Simulation summary

Within r²SCAN+rVV10, cubic SrO (100) on top of orthorhombic ScAlN2 (010) [wurtzite (10-10)] is found to have an ideal work of separation (W_sep) of 1.14 J/m^2, a minimum distance across the interface d_min of 2.15 Å and an interface dipole potential of -1.66 eV. Within r²SCAN+rVV10, orthorhombic ScAlN2 (100) [wurtzite (11-20)] on top of CdSb-type ZnAs (010), coincidence cell 2 is found to have an ideal work of separation (W_sep) of 1.24 J/m^2, a minimum distance across the interface d_min of 1.92 Å and an interface dipole potential of -1.98 eV. Within r²SCAN+rVV10, fcc Al (111) on top of η′-Cu6Sn5 (100), coincidence cell 4 is found to have an ideal work of separation (W_sep) of 1.59 J/m^2, a minimum distance across the interface d_min of 2.44 Å and a CPD of -0.487 eV. Within r²SCAN+rVV10, P63/mmc AuSn(10-10) on P6/mmm YGa2(10-11) is found to have an ideal work of separation (W_sep) of 1.75 J/m^2, a minimum distance across the interface d_min of 2.49 Å and a CPD of 0.205 eV.